Computed values

Compound; Symmetry; Case; Functional; Electronic density of states near the Fermi level (within about 0.2 eV) [states/eV per atom]
AgAu2LaZn2; #164; on the lattice of SrAu2AgZn2; HSEsol; 0.515